Computed values

CH3NH2* → CH3* + NH2* on Ru/Si-terminated RuSi(110) with the CsCl structure
functional: harmonic transition-state theory on r²SCAN+rVV10//rev-vdW-DF2
remark: the same calculation in rev-vdW-DF2 missed its lab check on barriers
base-10 logarithm of the forward reaction rate constant in s⁻¹ at 200 °C: -12.5
base-10 logarithm of the forward reaction rate constant in s⁻¹ at 300 °C: -8.1
base-10 logarithm of the forward reaction rate constant in s⁻¹ at 400 °C: -4.9
300 °C reverse rate constant per site at unit coverages, log10(k/s⁻¹): -5.2
log10 of the reaction probability per incident gas molecule at 300 °C: -14.3